{"formula": "Zr(NEtMe)4 adsorbed on bare MgO(100)", "case": "coverage 0.71 per nm², intact", "xc": "ωB97M-V//r2SCAN+rVV10", "remark": "not checked against measurements", "binding energy to the surface (negative if bound) [eV]": -2.01}
{"formula": "monoclinic zirconium oxide", "sg": "No. 14", "case": "As incorporated on the Zr sublattice (As_Zr), charge -2, spin 1/2, about C1 symmetry, nucleus: As with 2 O at 1.84 to 1.85 Å, part of the defect and with the most spin", "xc": "HSE06", "remark": "this charge is never the stable one; the isotropic part lacks core polarization; in a test radical the isotropic part was over 25% off the all-electron value", "⁷⁵As isotropic hfcc [MHz]": -125, "⁷⁵As anisotropic HFCC (A∥ − A_iso)/2 [MHz]": 284}
{"formula": "dissociative electron ionisation of an isolated RhF(CO)₃ molecule into Rh(CO)₃⁺, atomic fluorine and 2 outgoing electrons", "xc": "B2GP-PLYP-D3(BJ)//ωB97X-D3(BJ)", "remark": "not checked against measurements", "thermochemical threshold at 0 K [eV]": 11.81}
{"formula": "a parallel bilayer of PtSe2 on ZrS2 midway between AbC AbC and AbC BcA stacking", "case": "sites lettered from the bottom, anions in capitals, strained to a common lattice", "xc": "rev-vdW-DF2", "remark": "not checked against measurements", "electrostatic potential of the top vacuum region relative to the bottom one [mV]": 91.2}
{"formula": "CCCCC* dissociation into CCCC* and C* on the Ni/Si-terminated NiSi(111) surface", "xc": "harmonic transition-state theory on rev-vdW-DF2", "remark": "this method missed its lab check on barriers; the surface itself rearranges", "log10 of the rate constant of the forward reaction in s⁻¹ at 200 °C": -5.4, "log10 of the rate constant of the forward reaction in s⁻¹ at 300 °C": -2.0, "log10 of the rate constant of the forward reaction in s⁻¹ at 400 °C": 0.3, "log10 of the reverse rate coefficient in s⁻¹ per surface site at 300 °C, for unit coverages of the reacting species": -3.6}
{"formula": "surface reaction AlH₂F* → AlHF* + H* on the Al-terminated γ-TiAl(110) surface", "xc": "harmonic transition-state theory on r2SCAN+rVV10//rev-vdW-DF2", "remark": "the same calculation in rev-vdW-DF2 missed its lab check on barriers; a bond is so stretched that an adsorbate may be little more than its pieces; the slab's lower magnetic state isn't used", "log10 of the rate constant of the forward reaction in s⁻¹ at 200 °C": 12.1, "log10 of the rate constant of the forward reaction in s⁻¹ at 300 °C": 12.3, "log10 of the rate constant of the forward reaction in s⁻¹ at 400 °C": 12.5}
{"formula": "aqueous-phase [Ru(C₂H₄NO₂)₂(H₂O)₂]+", "case": "octahedral, doublet, ligand bound by 2 amine N and 2 carboxyl O; ligand, in any protonation state: glycinate", "xc": "B3LYP-D4/C-PCM with no outer waters", "O–H bond length for the most positively charged H [angstrom]": 0.972, "zero-point energy [kJ/mol]": 510.6, "ruthenium coordination number (CN)": 6}
{"formula": "tetragonal Ta₄N₃", "sg": "No. 139", "case": "migration of the Al_Ta–V_Ta pair, an ordered alloy", "xc": "r2SCAN", "Bader charge on Al in the most stable configuration [e]": 2.06, "magnetic moment of Al in the lowest-energy state [Bohr magnetons]": 0.0, "ΔV_rel (ground state) [Å3]": -6.3, "shortest Al–N interatomic distance in the most stable configuration [angstrom]": 2.05}
{"formula": "clean molybdenum (110) versus OH-terminated amorphous SiO₂ (4.1 OH/nm²)", "case": "initial uptake of trimethylgallium with no inhibitor, precursor at 10 Pa", "xc": "transition-state theory on r2SCAN+rVV10 (no better than guessing on published processes)", "remark": "this method missed its lab check on sticking probabilities; first steps on ideal surfaces, not a film's selectivity; one patch of a glass that a learned potential made; the slab has a lower form; this approach missed its lab check on selectivity; uptake on Mo(110) may be too high", "log10 of the uptake rate ratio of Mo(110) to SiO₂ at 150 °C": 0.4, "log10 of the uptake rate ratio of Mo(110) to SiO₂ at 250 °C": 1.1, "log10 of the uptake rate ratio of Mo(110) to SiO₂ at 350 °C": 1.8}
{"formula": "CF₃CO* dissociation into CF₃* and CO* on N-precovered Rh(111) (4.0 N/nm²)", "case": "1.01 nm² cell", "xc": "harmonic transition-state theory on r2SCAN+rVV10//rev-vdW-DF2", "remark": "the same calculation in rev-vdW-DF2 missed its lab check on clean surfaces' barriers; the slab's lower magnetic state isn't used", "log10 of the rate constant of the forward reaction in s⁻¹ at 200 °C": -2.4, "log10 of the rate constant of the forward reaction in s⁻¹ at 300 °C": 0.4, "log10 of the rate constant of the forward reaction in s⁻¹ at 400 °C": 2.4, "log10 of the reverse rate coefficient in s⁻¹ per surface site at 300 °C, for unit coverages of the reacting species": -8.9}
{"formula": "β-trisilicon tetranitride", "case": "interstitial Fe atom (Feᵢ), net spin 2 μB at charge 0 and 3 μB at charge -1, in a metastable form at charge -1", "xc": "HISS", "remark": "such values missed their lab check", "Franck–Condon energy EFC in final charge state 0, from the ground-state geometry of initial charge state -1 [eV]": 1.80, "electron–phonon coupling strength (Huang–Rhys factor) in charge state 0, from the geometry of charge state -1": 34, "accepting-mode phonon energy ħΩ for charge state 0, along the 0/-1 configuration coordinate [meV]": 49, "Franck–Condon energy EFC in final charge state -1, from the ground-state geometry of initial charge state 0 [eV]": 1.35, "electron–phonon coupling strength (Huang–Rhys factor) in charge state -1, from the geometry of charge state 0": 26, "accepting-mode phonon energy ħΩ for charge state -1, along the 0/-1 configuration coordinate [meV]": 46}
{"formula": "Zn at the coincidence interface between Ru(0001) and β-Si₃N₄(0001)", "case": "one solute atom per 1.58 nm², matched at 25:3 surface cells, rotated by 30°, Si3N4 strained by 2.6% and 2.6%", "xc": "RPBE", "remark": "the same calculation in r2SCAN missed its lab check; an idealized interface, with no sites tried inside the Si3N4; includes a transfer of charge that parted faces wouldn't have", "effect of solute on work of separation, per solute atom, Rice-Wang (positive = cohesion-enhancing, negative = embrittling), Si₃N₄-side fracture surface carrying the solute [eV]": 0.29}
{"formula": "GaN in the flat-layer P6_3/mmc-type hexagonal structure (planarity imposed), with Ca on 25% and Si on 25% of cation sites", "case": "stress-free, one quasi-random Ga24Ca12Si12N48 cell", "xc": "r2SCAN+rVV10", "remark": "not checked against measurements", "a-axis lattice parameter [angstrom]": 3.395, "c-axis length [angstrom]": 4.842}
{"formula": "otherwise Cl-passivated Si(001)-(2 × 1) surface", "case": "reaction NH3(g) → NH2* + H* (dissociative adsorption) at the two atoms of one dimer (bare Si and bare Si), 2.36 nm² cell", "xc": "RPBE//r2SCAN+rVV10", "remark": "not checked against measurements", "reactant adsorption energy (negative if bound) [eV]": -1.39, "energy of reaction from isolated reactants to product [eV]": -1.95}
{"formula": "silanol-terminated SiO₂ (α-cristobalite, (101) face) with 4.9 single ≡Si–OH sites per nm²", "case": "F atom (bonded to B; F-B 1.37 Å; one of 2 alike) of intact adsorbed BF3, coverage 0.61 per nm²", "xc": "r2SCAN ΔSCF on r2SCAN+rVV10 geometries", "remark": "its lab check passed, but had no case like this", "EB(F 1s) (adsorbate-free surface E_vac = 0, calibrated to one experimental line) [eV]": 692.33}
{"formula": "Si0.5Ge0.5(100), with OH on each dimer's Si and H on its Ge, on alternate sides of the row, after replacing 1.6 OH per nm² by Cl", "case": "removal of one surface atom as SiCl(g), 1.23 nm² cell", "xc": "RPBE//r2SCAN+rVV10", "remark": "not checked against measurements; an upper bound; one random arrangement of the alloy", "ΔE_rem (minimum over sites found, any ligands supplied by the surface) [eV]": 4.95}